DFT results

We ran DFT-PBEsol on rutile TiO₂ with 2 Sc_Ti and 1 V_O per 8-f.u. cell (film orientation: (001), biaxial strain: 0%, configuration: lowest-energy found, space group: Imm2) (remark: not checked against measurements) and found that its elastic strain energy relative to the stress-free state is 0.0 meV per formula unit and its average biaxial stress (+ tensile, − compressive) is 0.0 GPa. When a cell of 16 MgO formula units in the NaCl structure with 4 Be substituting for Mg ((001) film in coherent epitaxy on VN, one quasi-random atomic arrangement of symmetry P1) is calculated with DFT (LDA) (remark: not checked against measurements), the elastic strain energy relative to the stress-free state is 11.4 meV per formula unit, the average biaxial stress (+ tensile, − compressive) is -5.7 GPa and the externally imposed biaxial lattice strain (tension taken as positive) is -1.90 %. We ran DFT (LDA) on rutile-structured TiO₂ ((110) film clamped to the lattice of RuO2, space group Cmm2) (remark: not checked against measurements) and found that its elastic strain energy relative to the stress-free state is 95.4 meV per formula unit, its average biaxial stress (+ tensile, − compressive) is 4.5 GPa, its strain applied to the film plane via the basal-plane lattice parameter (tension positive) is -2.67 % and its in-plane epitaxial strain applied through c (positive for tension) is 5.42 %. We ran DFT (LDA) on rutile TiO₂ with 2 Al_Ti and 1 V_O per 16-f.u. cell (lowest-energy config. found, fully strained (101) epi film on SnO₂, SG P1) (remark: not checked against measurements; the rutile cell can't hold a distortion that may lower it; for one orientation of the dopants) and found that its elastic strain energy relative to the stress-free state is 139.4 meV per formula unit, its average biaxial stress (+ tensile, − compressive) is 12.6 GPa, its strain applied to the film plane via the basal-plane lattice parameter (tension positive) is 4.15 % and its in-plane epitaxial strain applied through c (positive for tension) is 9.60 %. We ran r2SCAN+rVV10 on perovskite SrTiO3 with 1 Ba for Sr in 4 formula units ((001) film at -1% biaxial strain, space group P4mm) (remark: not checked against measurements; for one orientation of the dopants) and found that its elastic strain energy relative to the stress-free state is 9.5 meV per formula unit and its average biaxial stress (+ tensile, − compressive) is -2.9 GPa. When rutile TiO₂ with 2 Y_Ti and 1 V_O per 8-f.u. cell (lowest-energy config. found, fully strained (101) epi film on MoO₂, SG P1) is calculated with DFT (LDA) (remark: not checked against measurements), the elastic strain energy relative to the stress-free state is 6.6 meV per formula unit, the average biaxial stress (+ tensile, − compressive) is 0.7 GPa, the strain applied to the film plane via the basal-plane lattice parameter (tension positive) is 2.52 % and the in-plane epitaxial strain applied through c (positive for tension) is -11.03 %. We ran DFT (LDA) on a cell of 16 MgO formula units in the NaCl structure with 2 Be substituting for Mg (one quasi-random cell, (001) film at 0% biaxial strain, space group Cm) (remark: not checked against measurements) and found that its elastic strain energy relative to the stress-free state is 0.0 meV per formula unit and its average biaxial stress (+ tensile, − compressive) is 0.0 GPa. When perovskite CaZrO3 ((111) film at -2% biaxial strain, space group P21/c) is calculated with DFT-PBEsol (remark: not checked against measurements), the elastic strain energy relative to the stress-free state is 35.0 meV per formula unit and the average biaxial stress (+ tensile, − compressive) is -4.6 GPa.